DFT results

- VMo4Si3 (I4/mcm), (101) surface, 8.6 Å film: r²SCAN work function Φ 4.3 eV
- Sc4GaAl2N7 (Cm): r²SCAN length of lattice vector a 13.46 angstrom, b-axis length 3.071 angstrom, lattice constant c 7.537 angstrom